DFT results

Compound; Symmetry; Case; Functional; Remark; Result
gaseous WCl2(OH)⁻; -; triplet, anion of: dichloro(hydroxo)tungsten; r2SCAN-D4//ωB97X-D3(BJ); a ground state's spin is unsure; electronic spin-state splitting E_quintet − E_triplet -0.03 eV
isolated neutral He–Ir atom pair; -; lowest state identified, atoms colliding head-on, vs. initial relative kinetic energy; scalar-relativistic Hartree-Fock; not checked against measurements; "turning-point distance for a collision energy of 300 eV 0.4757 Å; turning-point distance for a collision energy of 1000 eV 0.3016 Å; turning-point distance for a collision energy of 3000 eV 0.1847 Å"
a-TiO2 slab with 4.1 surface OH per nm²; -; reaction Hf(NO3)4 → Hf(NO3)3* + NO3*, supercell area of 1.46 nm²; ωB97M-V//r2SCAN+rVV10; "r2SCAN+rVV10 missed its lab check on barriers; a lower path may exist; one patch of a glass that a learned potential made"; "activation energy from the adsorbed state 0.82 eV; apparent activation energy relative to the separated reactants -1.03 eV"
clean AlN(10-10); -; neutral C atom on N's site, 1.23 nm² cell; RPBE//r2SCAN+rVV10; r2SCAN+rVV10 missed its lab check; "energy change on moving the atom from the sixth layer to the top layer -0.65 eV; ΔE_seg(L6→L2), negative for favourable segregation -0.49 eV; 6th-to-3rd-layer segregation energy, negative when segregation is favoured -0.15 eV; E(layer 4) − E(layer 6) -0.10 eV"
the gas-phase ion-pair formation e⁻ + MoHCl3 → MoCl3⁺ + H⁻ + e⁻; -; -; ωB97M-V//ωB97X-D3(BJ); not checked against measurements; thermochemical threshold E_th(0 K) 10.70 eV
polar orthorhombic (Pca21) ZrO2 with Lu on 3.12% of the cation sites and Ta on 3.12% of the cation sites; -; stress-free, one quasi-random Zr30LuTaO64 cell, uniform polarization reversal through the tetragonal structure; r2SCAN+rVV10; -; "volume per cation site (TS) 33.99 Å3; computed band gap (at the transition state) 4.3 eV"
bilayer of WSSe (Se-W-S from the bottom) on MoSSe (S-Mo-Se from the bottom) with its upper layer shifted 7/12 of the cell's long diagonal from AbA AbA stacking; -; sites lettered from the bottom, anions in capitals, strained to a common lattice, AbA BcB is at 1/3; r2SCAN+rVV10; not checked against measurements; "total energy referenced to the AbA BcB-stacked structure 6.64 meV per unit cell; vdW gap d_vdW (atomic plane to atomic plane) 3.376 Å; change in electrostatic potential from the bottom vacuum to the top vacuum 76.0 mV"
reaction BC* → B* + C* on Ru/Si-terminated CsCl-type RuSi(110); -; -; r2SCAN+rVV10//rev-vdW-DF2; "not checked against measurements; the surface itself rearranges"; reaction energy with each species adsorbed separately 0.52 eV
TS3 structure on the aqueous-phase pathway for Si–N scission of Si(NH2)3-N(CH3)SiH3 (a molecular model of SiCN) by the OH⁻ anion; -; "3 further explicit waters, etchant at 1 mol/L, associative path; at this point: H transfer"; B3LYP-D4/C-PCM; -; "interatomic distance r(Si-N) for the bond to the departing group 1.929 Å; magnitude of the imaginary frequency ν‡ 725 cm^-1"
m-tantalum trisulfide; -; at the r2SCAN equilibrium geometry, lattice constants ordered b < a < c; r2SCAN + Boltzmann transport with a constant mean free path; "not checked against measurements; without dispersion, so weakly bound layers or chains may lie too far apart"; "Δρ_⊥/ρ_0 (orbital, averaged over three axes, Bλ = 100 T·nm) 2.3 %; Δρ_⊥/ρ_0 (orbital, averaged over three axes, Bλ = 1000 T·nm) 150 %; orbital Δρ_∥/ρ_0 averaged over three axes at Bℓ = 100 T·nm 0.68 %; orbital Δρ_∥/ρ_0 averaged over three axes at Bℓ = 1000 T·nm 25 %"
a parallel bilayer of CdI2-type CaCl2 on InSe in AbbA AbC stacking; -; sites lettered from the bottom, anions in capitals, strained to a common lattice; r2SCAN+rVV10; not checked against measurements; "ΔE relative to the AbbA BcA configuration 67.35 meV per unit cell; vdW gap d_vdW (atomic plane to atomic plane) 3.821 Å; change in electrostatic potential from the bottom vacuum to the top vacuum 48.4 mV"
cobalt disilicide (CoSi2); Fm-3m, #225; randomly distributed Co vacancies, defect-to-lattice-site ratio 5.8:100, corresponding to 17% of the cobalt positions; r2SCAN on PBEsol geometries; -; density of states at the Fermi level 0.28 states/(eV atom)
Ir(111) under a methylated silica monolayer that faces it with 2 metal-bound oxygens and 2 hydroxyl groups per Si8O12 cell; -; low-k insulator, modelled; RPBE+D4; "not checked against measurements; an idealized interface; its dispersion energy is unsure"; energy gained as the hydroxylated monolayer bonds to the metal and releases H2 (positive if favorable) 0.441 J/m²
the aqueous cleavage of the Si-N bond of Si(NHSiH3)2F-NHSiH3 (a cluster model of silicon nitride) by H3PO4; -; 3 further explicit waters, etchant at 1 mol/L, associative path; PBE0-D3(BJ)/SMD//B3LYP-D4; this method missed its lab check; "ΔG_RC relative to isolated reactants (T = 25 °C) 22.5 kJ mol⁻¹; first transition-state free energy referenced to the reactants at infinite separation (silicon–oxygen bond formation, 25 °C) 40.4 kJ mol⁻¹; ΔG(INT1, adduct) at 25 °C relative to separated reactants 29.6 kJ mol⁻¹; Gibbs free energy change from the isolated reactants to the second transition state (hydrogen transfer) at 25 °C 35.1 kJ mol⁻¹; Gibbs free energy change from the separated reactants to the second intermediate, an adduct, at 25 °C 6.9 kJ mol⁻¹; ΔG(INT3, adduct) vs. separated reactants at 25 °C -2.5 kJ mol⁻¹"
formation of the TaCl3(NSi2H6)⁺/Cl⁻ ion pair in electron collisions with free TaCl4(NSi2H6) molecules; -; -; B2GP-PLYP-D3(BJ)//ωB97X-D3(BJ); not checked against measurements; thermochemical threshold E_th(0 K) 6.75 eV
pre-reactive complex for gas-phase ligand exchange between Al(CH3)2Cl and Al(C2H5)3 to form Al(C2H5)(CH3)Cl and Al(C2H5)2(CH3); -; spin-zero state; ωB97M-V//ωB97X-D3(BJ); not checked against measurements; enthalpy change from the free reactants at 298 K -103.8 kJ mol⁻¹